Simulation summary

InGaZnO4 in a low-density amorphous state at 5.24 g/cm³, In atom (neighbours O at 2.11, 2.12, 2.14, 2.17 and 2.18 Å; nearest metal Zn at 3.02 Å; 3.35 Å from the defect) at interstitial H (charge 0; as H on metal; nearest metals Zn at 1.7 Å, Zn at 2.3 Å, Zn at 2.9 Å, Ga at 3.1 Å and In at 3.4 Å)
functional: HSE06 on r²SCAN geometries
remark: a learned potential made the glass; this method's Ga and In couplings were 30 to 70% too small in two measured radicals; the isotropic part lacks core polarization; this form is never the stable one in HSE06
¹¹⁵In Fermi contact hyperfine coupling: -23.7 MHz
smallest-magnitude eigenvalue of the In-115 hyperfine matrix: -23.1 MHz
principal hyperfine parameter A_ii of ¹¹⁵In (second largest in magnitude): -23.5 MHz
strongest principal hyperfine coupling to the indium-115 nucleus: -24.5 MHz